* Ti₃NSe (space group Cmcm): LDA average DOS within approximately ±0.4 eV of the Fermi level 0.643 states/eV per atom
* Pt₅Co (space group P4/mmm): PBEsol transverse elastic wave velocity in the polycrystal 2.078 km s⁻¹, Debye temperature derived from elastic moduli 286.5 K
* CrIr5 (space group Amm2), neutral Ir vacancy (site 2 of 5), 36-atom cell, Cr-rich: rSCAN (remark: doubtful: it includes the strain energy of another functional's geometry) E_f 1.61 eV
* (100) Sn₂RhNiLa surface (space group P4/nmm), t_film = 8.8 Å: r2SCAN average DOS within approximately ±0.2 eV of the Fermi level 0.703 states/eV per atom
* ordered Cs₀.₅Rb₀.₅MgBi (space group P4mm), substitutional lithium impurity at the magnesium site, 1 out of 8: PET-OMAD-S+D3(BJ) (machine-learned potential) substitution energy E_sub 0.17 eV
* Cu₄PtCo (space group P3̄m1): PBEsol transverse elastic wave velocity in the polycrystal 2.599 km s⁻¹, Debye temperature derived from elastic moduli 378.2 K
* Sc₂YO₄ (space group Cmcm), neutral oxygen interstitial, 42-atom host supercell, chemical potentials taken from the elemental phases: r2SCAN E_f -3.23 eV
* Ge₂ZrF₈ (space group C2/m): LDA (remark: doubtful) electron effective mass m* 1.50 m₀
* CoNaK₂N₆O₁₂ (space group Fm3̄), neutral potassium vacancy defect, 44 atoms/cell: HSE06 calculated maximum gap around the Fermi energy 3.895 eV, calculated HOMO-LUMO energy gap ΔEHL 0.000 eV, total magnetic moment per cell 1 μ_B, max. atomic spin moment ms 0.091 μ_B
* Ba6Se4S (space group C2/m): r2SCAN ρ 4.512 g/cm^3, mean distance to the closest neighbouring atom 3.261 Å, lattice parameter a 8.099 Å, cell parameter along the b axis 13.97 Å, lattice constant c 8.098 Å, β (conventional cell) 109.7 deg
* Sc₃S₄ (space group P1̄), substitutional selenium impurity at the sulfur site (4-fold site), 1 out of 16: BEEF-vdW (remark: doubtful: it includes the strain energy of another functional's geometry) substitution energy E_sub 0.58 eV
* CuTiZr (space group P4/nmm), substitutional vanadium impurity at the titanium site, 1 out of 8: HISS average DOS within approximately ±0.4 eV of the Fermi level 0.485 states/eV per atom
* Al₈IrCu₇O₁₆ (space group C2/m), closely spaced dopants: r2SCAN (remark: doubtful: the reference from which the result counts may be unsound) pair binding energy (negative = bound) -1.476 eV
* ZnNi₂Co (space group I4/mmm): HSE06 calculated Eg 0.00 eV
* (100) ordered In₀.₅Ga₀.₂₅Al₀.₂₅Te surface (space group I4̄2m), t_film = 16.6 Å: HSE06 (remark: doubtful: the cells may differ in a second way, such as a distortion that only some of them made, so their differences needn't come from the stated change) surface energy σ 0.13 J/m^2
* ordered In₀.₇₅Ga₀.₂₅Te₀.₅Se₀.₅ (space group Pm): MACE-MPA-0+D3(BJ) (machine-learned potential) compression modulus 24 GPa